Computed values

Calculations on monoclinic ScCs3O3 [#12] with HSE06 under pressure (with r2SCAN's cells and pressures) yield a derivative of the minimum direct HSE06 bandgap with respect to ln V of -4.02 eV.
With HSE06 under pressure (with PBEsol's cells and pressures), we obtain for Ca4LaSbTe4 [Immm] a derivative of the minimum direct HSE06 bandgap with respect to ln V of 2.32 eV.
Calculations on Tl6SnI10 [R3] with HSE06 under pressure (with r2SCAN+rVV10's cells and pressures) yield a derivative of the minimum direct HSE06 bandgap with respect to ln V of 1.77 eV.
With HSE06 under pressure (with r2SCAN's cells and pressures), we obtain for tetragonal Pb2Na2CsCl7 [#123] a derivative of the minimum direct HSE06 bandgap with respect to ln V of 3.56 eV.
Calculations on Ba4NI4F [I222] with HSE06 under pressure (with r2SCAN+rVV10's cells and pressures) yield a derivative of the minimum direct HSE06 bandgap with respect to ln V of 3.27 eV.
With HSE06 under pressure (with r2SCAN's cells and pressures), we obtain for rhombohedral PaInF6 [#148] a derivative of the minimum direct HSE06 bandgap with respect to ln V of 5.72 eV.
Calculations on Rb2NaLiTe2 [P4/nmm] with HSE06 under pressure (with r2SCAN+rVV10's cells and pressures) yield a derivative of the minimum direct HSE06 bandgap with respect to ln V of -3.09 eV.